{"formula": "hexagonal AuNbNi", "sg": "P-6m2, #187", "xc": "r2SCAN", "average Nb Bader charge [e]": 1.18, "average Ni Bader charge [e]": -0.27, "average Au Bader charge [e]": -0.90}
{"formula": "triclinic MoNb2O8", "sg": "P1, #1", "xc": "r2SCAN", "mean Nb Bader volume [Å3]": 9.5, "mean Mo Bader volume [Å3]": 9.0, "mean O Bader volume [Å3]": 15.2}
{"formula": "Ni2Cu2Zn3", "sg": "Cmmm", "xc": "r2SCAN", "ε′(633 nm)": -9.4, "imaginary part of the dielectric function at 633 nm": 16}
{"formula": "orthorhombic Ca3Cu2In9", "sg": "Immm, #71", "xc": "r2SCAN", "ε_2^inter(3 eV)": 14, "ε_2^inter(5 eV)": 4.6}
{"formula": "orthorhombic Ag3AuLa2", "sg": "Pmm2, #25", "xc": "r2SCAN", "incompressibility [GPa]": 65}
{"formula": "triclinic C22H32MnN12O10", "sg": "P-1, #2", "xc": "r2SCAN+rVV10", "mean Mn Bader volume [Å3]": 10.0, "mean C Bader volume [Å3]": 8.5, "mean O Bader volume [Å3]": 17.1, "mean N Bader volume [Å3]": 13.1, "mean H Bader volume [Å3]": 4.4}
{"formula": "monoclinic GeLiO5Ta", "sg": "P21/c, #14", "xc": "HSE06", "computed electronic band gap [eV]": 5.6}
{"formula": "ScCo2GeC", "sg": "Cmcm", "xc": "r2SCAN", "electric field gradient (EFG) V_zz at scandium nuclei [×10²¹ V/m²]": 1.50, "EFG asymmetry parameter η at the Sc site": 0.36, "size of the Sc NMR quadrupolar coupling C_Q [MHz]": 8.01, "highest Sc NQR frequency [MHz]": 1.69, "electric field gradient (EFG) V_zz at cobalt nuclei [×10²¹ V/m²]": 4.49, "EFG asymmetry parameter η at the Co site": 0.05}
{"formula": "monoclinic Cs3Er2PuS6", "sg": "C2/m, #12", "xc": "HSE06", "remark": "4f levels left out", "computed electronic band gap [eV]": 2.3}
{"formula": "orthorhombic AlAu2La", "sg": "Pnma, #62", "xc": "r2SCAN", "cell volume per atom [Å3/atom]": 22}
{"formula": "hexagonal C2SbV4Zn", "sg": "P-6m2, #187", "xc": "r2SCAN", "electric field gradient (EFG) V_zz at zinc nuclei [×10²¹ V/m²]": -7.63, "EFG asymmetry parameter η at the Zn site": 0.04, "size of the Zn NMR quadrupolar coupling C_Q [MHz]": 22.5, "highest Zn NQR frequency [MHz]": 6.75, "electric field gradient (EFG) V_zz at carbon nuclei [×10²¹ V/m²]": 0.26, "EFG asymmetry parameter η at the C site": 0.18}
{"formula": "orthorhombic B6Fe2Pa", "sg": "Immm, #71", "xc": "r2SCAN", "mean Pa Bader volume [Å3]": 17.0, "mean Fe Bader volume [Å3]": 8.7, "mean B Bader volume [Å3]": 7.6}
{"formula": "trigonal BiCaCl6Rb", "sg": "P-31c, #163", "xc": "r2SCAN+rVV10", "m_n* parallel to the (001) plane [m_e]": 2.9, "conduction-band effective mass along c [m_e]": 14}
{"formula": "monoclinic Ba2InRh2", "sg": "C2/c, #15", "xc": "r2SCAN", "electric field gradient (EFG) V_zz at barium nuclei [×10²¹ V/m²]": -11.5, "EFG asymmetry parameter η at the Ba site": 0.96, "size of the Ba NMR quadrupolar coupling C_Q [MHz]": 65.8, "highest Ba NQR frequency [MHz]": 37.6, "electric field gradient (EFG) V_zz at rhodium nuclei [×10²¹ V/m²]": -4.14, "EFG asymmetry parameter η at the Rh site": 0.50}
{"formula": "Mn2Pt3Cu3", "sg": "Pmmm", "xc": "r2SCAN", "cell volume per atom [Å3/atom]": 14}
{"formula": "MgZn4Te5", "sg": "P3m1", "xc": "r2SCAN+rVV10 shifted to the HSE06 gap", "refractive index in the long-wavelength limit": 2.62, "ε_∞": 6.87, "index of refraction n for 589 nm light": 2.86, "Δn (long-wavelength limit)": 0.009, "refractive-index anisotropy at 589 nm": 0.005, "direct absorption onset at α = 1 μm⁻¹ [eV]": 2.43}
{"formula": "monoclinic CdGeO5Ti", "sg": "C2/c, #15", "xc": "r2SCAN", "cell volume per atom [Å3/atom]": 12}
{"formula": "trigonal BrH3K4", "sg": "P-3m1, #164", "xc": "r2SCAN+rVV10", "K–H nearest-neighbor distance [Å]": 2.87, "K–Br nearest-neighbor distance [Å]": 3.19}
{"formula": "orthorhombic In4LaPd2", "sg": "Pnma, #62", "xc": "r2SCAN", "electric field gradient (EFG) V_zz at lanthanum nuclei [×10²¹ V/m²]": 6.80, "EFG asymmetry parameter η at the La site": 0.95, "size of the La NMR quadrupolar coupling C_Q [MHz]": 33.8, "highest La NQR frequency [MHz]": 6.55}
{"formula": "orthorhombic CdPd2Pt", "sg": "Cmmm, #65", "xc": "r2SCAN", "ε_2^inter(0.5 eV)": 77, "ε_2^inter(0.75 eV)": 49, "ε_2^inter(1 eV)": 32, "ε_2^inter(1.25 eV)": 25, "ε_2^inter(1.5 eV)": 23, "ε_2^inter(2 eV)": 16}
{"formula": "cubic GeIn7O8Pt", "sg": "F-43m, #216", "xc": "r2SCAN", "shear elastic modulus [GPa]": 53.2, "Young's modulus [GPa]": 140, "Poisson ratio (ν)": 0.31, "ρ [g/cm^3]": 7.47, "bulk modulus of elasticity [GPa]": 125, "universal anisotropy": 0.38}
{"formula": "triclinic Br6CuI2Na", "sg": "P-1, #2", "xc": "r2SCAN+rVV10", "Cu–Br nearest-neighbor distance [Å]": 2.32, "I–Br nearest-neighbor distance [Å]": 2.64, "Na–Br nearest-neighbor distance [Å]": 2.88}
{"formula": "monoclinic AgCa2NZn", "sg": "P21/m, #11", "xc": "r2SCAN", "incompressibility [GPa]": 52}
{"formula": "Cu3NiBr8", "sg": "C2/m", "xc": "r2SCAN+U+rVV10 shifted to the HSE06 gap", "computed absorption onset energy minus bandgap [eV]": 0.04, "direct absorption onset at α = 10 μm⁻¹ [eV]": 2.21, "direct absorption coefficient at 589 nm [per μm]": 5.6, "ideal solar cell efficiency for a 0.5 μm thick absorber with direct absorption only [%]": 25.6}
{"formula": "orthorhombic AuBaSi3Sr", "sg": "Fmmm, #69", "xc": "r2SCAN", "elastic tensor component C11 [GPa]": 163, "elastic tensor component C12 [GPa]": 27.0, "elastic tensor component C13 [GPa]": 38.8, "elastic tensor component C22 [GPa]": 106, "elastic tensor component C23 [GPa]": 26.0, "elastic tensor component C33 [GPa]": 161}
{"formula": "monoclinic BiCoSn4", "sg": "C2/c, #15", "xc": "r2SCAN", "abs(m_spin) on Co (SOC) [Bohr magnetons]": 0.77, "total spin magnetic moment with spin-orbit coupling [μB per formula unit]": 0.71}
{"formula": "monoclinic GeSb2Sc6Se3", "sg": "C2/m, #12", "xc": "r2SCAN", "average Sc Bader charge [e]": 1.60, "average Ge Bader charge [e]": -1.96, "average Sb Bader charge [e]": -1.62, "average Se Bader charge [e]": -1.47}
{"formula": "Sc2TiPt2In3", "sg": "Amm2", "xc": "r2SCAN", "shear elastic modulus [GPa]": 53.3, "Young's modulus [GPa]": 138, "Poisson ratio (ν)": 0.29, "ρ [g/cm^3]": 9.29, "bulk modulus of elasticity [GPa]": 110, "universal anisotropy": 0.18}
{"formula": "orthorhombic Ni3Rh3Zr2", "sg": "Pmmm, #47", "xc": "r2SCAN", "ΔH_f [eV atom⁻¹]": -0.6}
{"formula": "Y2TiPt3Al4", "sg": "P-4m2", "xc": "r2SCAN", "mean Y Bader volume [Å3]": 15.8, "mean Ti Bader volume [Å3]": 13.1, "mean Pt Bader volume [Å3]": 34.4, "mean Al Bader volume [Å3]": 9.7}
{"formula": "rhombohedral AgNiTe2", "sg": "R-3m, #166", "xc": "r2SCAN", "spontaneous magnetization [T]": 0.072, "spin polarization at E_F [%]": 4}
{"formula": "tetragonal As2LaPt2", "sg": "I4/mmm, #139", "xc": "r2SCAN", "electric field gradient (EFG) V_zz at lanthanum nuclei [×10²¹ V/m²]": -0.94, "EFG asymmetry parameter η at the La site": 0.00, "size of the La NMR quadrupolar coupling C_Q [MHz]": 4.69, "highest La NQR frequency [MHz]": 1.01, "electric field gradient (EFG) V_zz at arsenic nuclei [×10²¹ V/m²]": -7.53, "EFG asymmetry parameter η at the As site": 0.00}